Simulation summary

Task: estimate the mBEEF result for V3Nb2Cr2 (space group C2/m).
Answer: electronic density of states near the Fermi level (within about 0.4 eV) 1.148 states/eV per atom

Q: What does PBEsol give for Pb at the Ru position (PbRu) in CsCl-type ruthenium monosilicide (6.25% Pb substitution)?
A: The electronic density of states near the Fermi level (within about 0.4 eV) is 0.331 states/eV per atom.

Task: estimate the HSE12s result for La at the Y position (LaY) (next to 3 N) in Y8CN3 (space group R-3m) (substitution level 1/32).
Answer: electronic density of states near the Fermi level (within about 0.4 eV) 0.557 states/eV per atom

Q: What does optB88-vdW give for a neutral Ta-on-Sn antisite defect (TaSn) (site 2 of 2) in Ta2Sn2S7Se (space group P3m1) (48-atom simulation cell)?
A: The electronic density of states near the Fermi level (within about 0.4 eV) is 0.362 states/eV per atom.

Task: estimate the r2SCAN+SOC result for Au6AgSn8 (space group R-3).
Answer: electronic density of states near the Fermi level (within about 0.4 eV) 0.389 states/eV per atom

Q: What does PBEsol give for In substituting for Pd in Ag2PdSn (space group P-6m2) (1 in 9) (remark: doubtful)?
A: The electronic density of states near the Fermi level (within about 0.4 eV) is 0.456 states/eV per atom.

Q: What does PBEsol give for Zr at the Ti position (ZrTi) (10-fold site) in Ti3Bi (space group C2/c) (substitution level 1/24)?
A: The electronic density of states near the Fermi level (within about 0.4 eV) is 1.061 states/eV per atom.

Task: estimate the LAK result for Fe3Pd5 (space group Cmmm).
Answer: electronic density of states near the Fermi level (within about 0.4 eV) 0.604 states/eV per atom, spin polarization near the Fermi level -63.11 % and largest local spin magnetic moment μ_spin 3.406 μB

Task: estimate the BEEF-vdW result for hexagonal yttrium disilicide.
Answer: electronic density of states near the Fermi level (within about 0.4 eV) 0.523 states/eV per atom

Q: What does PBEsol give for a neutral Rh-on-Hf antisite defect (RhHf) in Hf3Rh3Ni2B (space group P-62m) (27-atom simulation cell)?
A: The electronic density of states near the Fermi level (within about 0.4 eV) is 0.472 states/eV per atom.

Q: What does r2SCAN+rVV10 give for Zr3Ti3C2N4 (space group Pmm2)?
A: The electronic density of states near the Fermi level (within about 0.4 eV) is 0.328 states/eV per atom.

Q: What does GFN1-xTB (tight binding) give for Se at the S position (SeS) in a sheet of niobium disulfide (substitution level 1/24)?
A: The electronic density of states near the Fermi level (within about 0.4 eV) is 0.675 states/eV per atom.